DFT results

With RPBE//rev-vdW-DF2, we obtain for the reaction Rh(C2H4)2(acac)* → Rh(CH3C(O)CHC(CH2)O)(C2H4)2* + H* on Rh(211) precovered with 11.2 H per nm² (1.78 nm² cell, acac: acetylacetonate) (remark: the reactant is unbound in this method, so this means little) a forward barrier E_a,fwd, referenced to the adsorbed reactant of 0.71 eV.